DFT results

WC run on orthorhombic In2BiSe4 (#74), phosphorus substitutional on selenium (next to 1 Bi and 3 In), 1 in every 16 substituted finished: D(E) averaged from about 0.4 eV below to about 0.4 eV above E_F = 0.212 states/eV per atom
TM run on monoclinic zirconia, silver substitutional on zirconium, 1 in every 8 substituted finished: net spin magnetization integrated over the cell = 0.999 Bohr magnetons, largest atomic spin magnetic moment = 0.294 Bohr magnetons
r2SCAN+D3(BJ) run on rhombohedral RbZn4P3 (#166), neutral oxygen in an interstitial position, 32-atom supercell, elemental reference states (remark: doubtful: it includes the strain energy of another functional's geometry) finished: E_f = -2.09 eV
r2SCAN run on InGa7P8 (R3m) finished: a = 3.892 Å, c = 76.50 Å
vdW-DF-cx run on Zn5SeTe4 (I-4) finished: calculated E_g = 1.32 eV
PBEsol run on NiAs-type ScTe (P63/mmc), W substituting for Sc, 25% W finished: D(E) averaged from about 0.4 eV below to about 0.4 eV above E_F = 0.804 states/eV per atom
HISS run on (11-20)-oriented trigonal CsScCdBr6 surface (#149), 7.0 Å thin film finished: E_vac − E_CBM = 3.13 eV
PBEsol run on Fe3Co3Ni (I4mm) finished: S-wave velocity of the polycrystalline material = 2.954 km s⁻¹, Debye temperature from elastic constants = 447.2 K
r2SCAN run on tetragonal Ti2FePd9 (#123), niobium substitutional on titanium, 1 in every 8 substituted finished: D(E) averaged from about 0.4 eV below to about 0.4 eV above E_F = 0.438 states/eV per atom, DOS spin polarization near E_F = -20.70 %, net spin magnetization integrated over the cell = 18.25 Bohr magnetons, largest atomic spin magnetic moment = 3.671 Bohr magnetons
LDA run on triclinic SbAsN2O2 (#1) (remark: doubtful: it relaxed to a cell whose proportions differ from the given one's by over 8%) finished: mean atomic volume = 16.1 Å³/atom
HSE06 run on (001)-oriented tetragonal W2Mo5 surface (#139), 11.0 Å thin film (remark: doubtful) finished: D(E) averaged from about 0.2 eV below to about 0.2 eV above E_F = 0.660 states/eV per atom
r2SCAN run on monoclinic AlInGa2PSb3 (#6) finished: mean atomic volume = 28.2 Å³/atom
PBE0 run on BaMnZnSe3 (Cmcm) finished: net spin magnetization integrated over the cell = 30 Bohr magnetons, largest atomic spin magnetic moment = 4.675 Bohr magnetons
HSEsol run on orthorhombic Hf2AlSi2 (#71) finished: D(E) averaged from about 0.4 eV below to about 0.4 eV above E_F = 0.357 states/eV per atom
HSE06 run on NbNiGe (Pnma), (010) surface, 3.7 Å film finished: D(E) averaged from about 0.2 eV below to about 0.2 eV above E_F = 0.387 states/eV per atom
LDA run on rhombohedral Bi2S2Te (#160), ultrathin sheet, 2 layers thick (remark: doubtful) finished: E_vac − E_CBM = 6.19 eV